Task: estimate the PBEsol on r²SCAN+rVV10 geometries result for anatase TiO2 ((001) film at -0.5% biaxial strain, space group I41/amd, the ideal anatase cell's axes a ≤ b) (remark: this method missed its lab check).
Answer: optical permittivity along a 6.86, optical permittivity along b 6.86 and optical permittivity along c 6.25

Task: estimate the DFT (PBEsol) result for rutile TiO2 with 1 Sc for Ti and 1 F for O in 8 formula units (lowest arrangement found, stress-free, space group Imm2, the ideal rutile cell's axes a ≤ b) (remark: the same calculation in PBEsol on the r2SCAN+rVV10 structure missed its lab check).
Answer: optical permittivity along a 6.49, optical permittivity along b 6.49 and optical permittivity along c 7.54

Q: What does DFT (LDA) give for MgO (rock salt) ((111) film at -1% biaxial strain, space group R-3m, pseudocubic axes a ≤ b ≤ c) (remark: the same calculation in PBEsol on the r2SCAN+rVV10 structure missed its lab check)?
A: The optical permittivity along a is 3.09, the optical permittivity along b is 3.09 and the optical permittivity along c is 3.09.

Task: estimate the PBEsol on r²SCAN+rVV10 geometries result for Y-doped CaTiO₃ perovskite with 1 Y on Ti sites and 1 interstitial hydrogen per 8 f.u. (lowest arrangement found, stress-free, space group P1, pseudocubic axes a ≤ b ≤ c) (remark: this method missed its lab check).
Answer: optical permittivity along a 5.49, optical permittivity along b 5.39 and optical permittivity along c 5.32

Q: What does DFT (LDA) give for a (110)-stacked superlattice of SrO and BaO, both in the sodium chloride structure (2 and 2 cation planes in turn, stress-free, space group Pmmn, pseudocubic axes a ≤ b) (remark: the same calculation in PBEsol on the r2SCAN+rVV10 structure missed its lab check)?
A: The optical permittivity along a is 4.11, the optical permittivity along b is 4.11 and the optical permittivity along c is 4.18.

Q: What does DFT (LDA) give for a rutile TiO₂ supercell (12 formula units) containing 1 oxygen vacancy and 2 Lu substituting for Ti (lowest arrangement found, stress-free, space group Pm, the ideal rutile cell's axes a ≤ b) (remark: the same calculation in PBEsol on the r2SCAN+rVV10 structure missed its lab check; the rutile cell can't hold a distortion that may lower it)?
A: The optical permittivity along a is 6.03, the optical permittivity along b is 6.03 and the optical permittivity along c is 6.70.

Task: estimate the DFT (PBEsol) result for perovskite-type SrTiO₃ ((001) film at +0.5% biaxial strain, space group Ima2, pseudocubic axes a ≤ b) (remark: the same calculation in PBEsol on the r2SCAN+rVV10 structure missed its lab check; its symmetry isn't settled).
Answer: optical permittivity along a 6.05, optical permittivity along b 6.05 and optical permittivity along c 6.23

Q: What does DFT (PBEsol) give for rocksalt MgO with 4 Mg replaced by Be in a supercell of 16 formula units (one quasi-random cell, (001) film at 0% biaxial strain, space group P1, pseudocubic axes a ≤ b) (remark: the same calculation in PBEsol on the r2SCAN+rVV10 structure missed its lab check)?
A: The optical permittivity along a is 3.19, the optical permittivity along b is 3.20 and the optical permittivity along c is 3.19.

Q: What does DFT (PBEsol) give for perovskite-phase SrTiO₃ with Zr occupying 1 of the Ti sites in 4 formula units ((110) film clamped to the lattice of SrRuO3, space group P1, pseudocubic axes a ≤ b) (remark: the same calculation in PBEsol on the r2SCAN+rVV10 structure missed its lab check; for one orientation of the dopants)?
A: The optical permittivity along a is 5.62, the optical permittivity along b is 5.62 and the optical permittivity along c is 5.63.

Task: estimate the PBEsol on r²SCAN+rVV10 geometries result for rutile TiO2 with 1 Hf for Ti in 8 formula units ((110) film at -2% biaxial strain, space group C2/m, the ideal rutile cell's axes a ≤ b) (remark: this method missed its lab check; for one orientation of the dopants).
Answer: optical permittivity along a 6.81, optical permittivity along b 6.81 and optical permittivity along c 8.04

Task: estimate the DFT (LDA) result for rutile-phase TiO₂ ((111) film strained 25% of the way to the lattice of RhO2, space group Cmmm, the ideal rutile cell's axes a ≤ b) (remark: the same calculation in PBEsol on the r2SCAN+rVV10 structure missed its lab check).
Answer: optical permittivity along a 7.48, optical permittivity along b 7.48 and optical permittivity along c 8.85

Q: What does DFT (PBEsol) give for Ruddlesden-Popper Sr₂TiO₄ with 2 La_Sr + 2 Sc_Ti in a supercell of 4 formula units (lowest arrangement found, stress-free, space group Pc, the ideal Ruddlesden-Popper cell's axes a ≤ b) (remark: the same calculation in PBEsol on the r2SCAN+rVV10 structure missed its lab check)?
A: The optical permittivity along a is 4.73, the optical permittivity along b is 4.73 and the optical permittivity along c is 4.63.

Q: What does DFT (PBEsol) give for RP-structured Ba₃Zr₂O₇ ((001) film at 0% biaxial strain, space group Cmcm, the ideal Ruddlesden-Popper cell's axes a ≤ b) (remark: the same calculation in PBEsol on the r2SCAN+rVV10 structure missed its lab check; functionals give different space groups)?
A: The optical permittivity along a is 4.67, the optical permittivity along b is 4.67 and the optical permittivity along c is 4.73.

Task: estimate the DFT (PBEsol) result for rocksalt MgO with 8 Mg replaced by Sr in a supercell of 16 formula units (one quasi-random cell, stress-free, space group P1, pseudocubic axes a ≤ b ≤ c) (remark: the same calculation in PBEsol on the r2SCAN+rVV10 structure missed its lab check).
Answer: optical permittivity along a 3.65, optical permittivity along b 3.63 and optical permittivity along c 3.63

Q: What does PBEsol on r²SCAN+rVV10 geometries give for rutile TiO2 with 1 Ba for Ti and 1 O vacancy in 8 formula units (lowest arrangement found, stress-free, space group Cm, the ideal rutile cell's axes a ≤ b) (remark: this method missed its lab check; the rutile cell is partly reconstructed)?
A: The optical permittivity along a is 5.24, the optical permittivity along b is 5.24 and the optical permittivity along c is 5.74.

Q: What does DFT (PBEsol) give for perovskite-type LaScO₃ ((111) film at 0% biaxial strain, space group Pnma, pseudocubic axes a ≤ b ≤ c) (remark: the same calculation in PBEsol on the r2SCAN+rVV10 structure missed its lab check; functionals give different space groups)?
A: The optical permittivity along a is 4.97, the optical permittivity along b is 5.13 and the optical permittivity along c is 5.13.